First-principles data

triclinic dysprosium vanadium oxide Dy5V2O12 (P-1, No. 2) | HSE06 hybrid DFT (remark: 4f moments left out) | largest sphere-integrated V moment magnitude 0.40 μ_B
cubic lithium strontium molybdenum oxide LiSr4Mo3O12 (Im-3m, No. 229) | HSE06 hybrid DFT | largest sphere-integrated Mo moment magnitude 0.47 μ_B
tetragonal aluminum rhodium oxide AlRhO4 (I41md, No. 109) | HSE06 hybrid DFT | largest sphere-integrated Rh moment magnitude 0.81 μ_B | largest sphere-integrated O moment magnitude 0.20 μ_B
monoclinic potassium lithium cerium bromide KLiCeBr5 (C2/c, No. 15) | HSE06 hybrid DFT | largest sphere-integrated Ce moment magnitude 0.99 μ_B
trigonal rubidium potassium osmium oxide Rb3KOs2O8 (P-3m1, No. 164) | HSE06 hybrid DFT | largest sphere-integrated Os moment magnitude 0.70 μ_B | largest sphere-integrated O moment magnitude 0.17 μ_B
rhombohedral cesium cobalt uranium oxide Cs2CoU3O12 (R-3m, No. 166) | HSE06 hybrid DFT | largest sphere-integrated Co moment magnitude 1.02 μ_B
triclinic NaNiHP2O7 (P-1, No. 2) | HSE06 hybrid DFT | largest sphere-integrated Ni moment magnitude 1.75 μ_B
tetragonal barium actinium manganese oxide BaAc2Mn2O7 (I4/mmm, No. 139) | HSE06 hybrid DFT | largest sphere-integrated Mn moment magnitude 3.54 μ_B
tetragonal lithium magnesium cadmium fluoride LiMgCdF6 (P42nm, No. 102) | HSE06 hybrid DFT | largest sphere-integrated F moment magnitude 0.21 μ_B | largest sphere-integrated Cd moment magnitude 0.19 μ_B
monoclinic silver lead iridium chloride Ag2PbIrCl8 (P2/m, No. 10) | HSE06 hybrid DFT | largest sphere-integrated Ir moment magnitude 0.25 μ_B | largest sphere-integrated Ag moment magnitude 0.11 μ_B | largest sphere-integrated Cl moment magnitude 0.10 μ_B
triclinic Li2FeV(PO4)2(OH)2 (P-1, No. 2) | HSE06 hybrid DFT | largest sphere-integrated Fe moment magnitude 4.12 μ_B | largest sphere-integrated V moment magnitude 1.54 μ_B
orthorhombic cesium iron oxide CsFeO4 (Pnma, No. 62) | HSE06 hybrid DFT | largest sphere-integrated Fe moment magnitude 0.81 μ_B | largest sphere-integrated O moment magnitude 0.22 μ_B
orthorhombic strontium ruthenium niobium oxide Sr4RuNbO8 (Cmmm, No. 65) | HSE06 hybrid DFT | largest sphere-integrated Ru moment magnitude 0.62 μ_B
orthorhombic barium ytterbium cobalt oxide BaYb2CoO5 (Pnma, No. 62) | HSE06 hybrid DFT | largest sphere-integrated Co moment magnitude 2.51 μ_B | largest sphere-integrated Yb moment magnitude 0.98 μ_B
trigonal FeAlTeO6 (P-31c, No. 163) | HSE06 hybrid DFT | largest sphere-integrated Fe moment magnitude 4.15 μ_B
TlCuRuCl6 (P21) | HSE06 hybrid DFT | largest sphere-integrated Ru moment magnitude 0.73 μ_B | largest sphere-integrated Cu moment magnitude 0.65 μ_B